DFT results

formula & case & functional & remark & energy relative to AbA BcB stacking [meV per unit cell] & interlayer spacing between the facing atomic planes [Å] \\
\hline
bilayer of H-WSeTe (Se-W-Te from the bottom) midway between AbA BcB and AbA CaC stacking & site order: bottom to top, uppercase = anion & optB86b-vdW & not checked against measurements; sensitive to the choice of valence shells & 22.03 & 3.449 \\
WSSe bilayer at 50% of the way from AbA BcB to AbA CaC stacking, upper layer Se-W-S and lower layer S-W-Se (bottom to top) & biaxial strain ε = +2%, site order: bottom to top, uppercase = anion & rev-vdW-DF2 & not checked against measurements; sensitive to the choice of valence shells & 15.82 & 3.321 \\